Calculated properties

Formula; Symmetry; Theory; Result
Cu4FeGe2S7; C2; r2SCAN; bulk modulus 83 GPa
Pd8Ge2As; R-3c; r2SCAN; formation energy -0.41 eV per atom